* PdTa2 (P4/nmm): DFT-PBEsol lowest Γ-point phonon frequency excluding acoustic modes (imaginary reported as negative) 81.74 cm⁻¹, phonon-limited in-plane resistivity ρ_ab at room temperature 18.23 μΩ-cm, 300 K lattice-scattering resistivity along c 34.25 μΩ-cm, λ_e-ph 0.535, electron mean free path at room temperature 5.065 nm
* Au2HgS2Se2Si (C2), same cell size and shape as Ag2HgSiS2Se2: DFT-PBEsol lowest Γ-point phonon frequency excluding acoustic modes (imaginary reported as negative) 25.73 cm⁻¹
* In2GaAl2Sb5 (I-4m2): PET-MAD-S 1.6 (machine-learned potential) lowest Γ-point phonon frequency excluding acoustic modes (imaginary reported as negative) 38.82 cm⁻¹, average lattice thermal conductivity at room temperature 12.50 W/(m K), κ_L (⊥ c, 300 K) 14.83 W/(m K), mean phonon thermal conductivity κ_ph at room temperature, excluding phonon-isotope scattering 12.61 W/(m K)
* δ′-NNb (P63/mmc), ε = +1.6% along [0001], all other strain components zero: HSE12 lowest Γ-point phonon frequency excluding acoustic modes (imaginary reported as negative) 174.2 cm⁻¹
* AlGa3In2P6 (P3m1): GFN1-xTB (tight binding) lowest Γ-point phonon frequency excluding acoustic modes (imaginary reported as negative) 35.03 cm⁻¹
* CuMoZn2 (P4/mmm): DFT-PBEsol lowest Γ-point phonon frequency excluding acoustic modes (imaginary reported as negative) 112.4 cm⁻¹
* MoTa3W4 (Pmm2): EAM (force field) lowest Γ-point phonon frequency excluding acoustic modes (imaginary reported as negative) 94.95 cm⁻¹
* MgLa2GeO6 (R-3), +3% uniaxial strain along [11-20]: DFT (r2SCAN) lowest Γ-point phonon frequency excluding acoustic modes (imaginary reported as negative) 49.16 cm⁻¹, orientationally averaged electronic relative permittivity ε_r,∞ 4.384, direction-averaged n(0) 2.094
* L12 Pd3Sn (Pm-3m): DFT (r2SCAN) lowest Γ-point phonon frequency excluding acoustic modes (imaginary reported as negative) 105.1 cm⁻¹
* K2CdSnS3Se (Cm): DFT (r2SCAN) lowest Γ-point phonon frequency excluding acoustic modes (imaginary reported as negative) 54.81 cm⁻¹
* SiTiY (P4/nmm): hybrid DFT (HSE06) lowest Γ-point phonon frequency excluding acoustic modes (imaginary reported as negative) 137.0 cm⁻¹
* Zr2ZnC (P63/mmc): DFT-PBEsol lowest Γ-point phonon frequency excluding acoustic modes (imaginary reported as negative) 27.10 cm⁻¹
* MgN2Rh2Zn (P4/mmm): WC lowest Γ-point phonon frequency excluding acoustic modes (imaginary reported as negative) 81.67 cm⁻¹
* HMgNa2Sb (P4/mmm): vdW-DF2 lowest Γ-point phonon frequency excluding acoustic modes (imaginary reported as negative) -473.2 cm⁻¹
* Cu2S2SeSn (Imm2): PET-MAD-S 1.6 (machine-learned potential) lowest Γ-point phonon frequency excluding acoustic modes (imaginary reported as negative) 64.34 cm⁻¹, average lattice thermal conductivity at room temperature 3.809 W/(m K), mean phonon thermal conductivity κ_ph at room temperature, excluding phonon-isotope scattering 3.850 W/(m K)
* S3Sb2 (P21/c), (010)-plane biaxial strain: +1.6%: rVV10 lowest Γ-point phonon frequency excluding acoustic modes (imaginary reported as negative) 26.52 cm⁻¹
* AgCu5Pt2 (P4/mmm): PET-OMat-S (machine-learned potential) lowest Γ-point phonon frequency excluding acoustic modes (imaginary reported as negative) 79.22 cm⁻¹
* In3GaAlN5 (R3m), -1.5% biaxial strain in the (10-10) plane: PET-OMat-S (machine-learned potential) lowest Γ-point phonon frequency excluding acoustic modes (imaginary reported as negative) 56.85 cm⁻¹
* AsMgN4P (Cc): DFT (r2SCAN) lowest Γ-point phonon frequency excluding acoustic modes (imaginary reported as negative) 154.5 cm⁻¹, orientationally averaged electronic relative permittivity ε_r,∞ 4.215, direction-averaged n(0) 2.053
* BaZnO2 (R-3m), at 3 GPa: DFT-PBEsol lowest Γ-point phonon frequency excluding acoustic modes (imaginary reported as negative) 105.4 cm⁻¹
* Tl2CdZnF6 (P4/mmm), +2.4% biaxial strain in the (001) plane: DFT-PBEsol lowest Γ-point phonon frequency excluding acoustic modes (imaginary reported as negative) -52.45 cm⁻¹, orientationally averaged electronic relative permittivity ε_r,∞ 3.350, direction-averaged n(0) 1.830, birefringence (n_e − n_o) 0.015
* chalcopyrite N2SiZn: PET-OMAD-S (machine-learned potential) lowest Γ-point phonon frequency excluding acoustic modes (imaginary reported as negative) 167.6 cm⁻¹, average lattice thermal conductivity at room temperature 45.20 W/(m K), κ_L (⊥ c, 300 K) 45.72 W/(m K), c-axis lattice thermal conductivity at room temperature 44.17 W/(m K), mean phonon thermal conductivity κ_ph at room temperature, excluding phonon-isotope scattering 47.51 W/(m K)
* L12 Fe3Ge, ε = -3% along [111], all other strain components zero: hybrid DFT (HSE06) lowest Γ-point phonon frequency excluding acoustic modes (imaginary reported as negative) 200.7 cm⁻¹
* CsLiO2Zn (I-4m2): DFT (r2SCAN) lowest Γ-point phonon frequency excluding acoustic modes (imaginary reported as negative) 50.11 cm⁻¹, average lattice thermal conductivity at room temperature 5.068 W/(m K), κ_L (⊥ c, 300 K) 6.722 W/(m K), c-axis lattice thermal conductivity at room temperature 1.761 W/(m K), mean phonon thermal conductivity κ_ph at room temperature, excluding phonon-isotope scattering 5.134 W/(m K)